Calculated properties

DFT-PBE run on 4H-SiC, (10-10) slab, slab thickness 10.7 Å, H-passivated (remark: doubtful: it includes the strain energy of another functional's geometry) finished: surface energy relative to the bulk and H2 molecules = -0.089 J/m²
DFT-PBE run on zincblende SiGe, (110) slab, slab thickness 6.0 Å, H-passivated finished: surface energy relative to the bulk and H2 molecules = 0.225 J/m²
DFT-PBEsol run on SnGe4Si (space group Imm2), (100) surface, 8.2 Å film, hydrogen-capped finished: surface energy relative to the bulk and H2 molecules = 0.331 J/m²
PET-OMat-S (machine-learned potential) run on GeSi7 (space group Cmm2), (010) surface, 9.5 Å film, hydrogen-capped finished: surface energy relative to the bulk and H2 molecules = 0.350 J/m²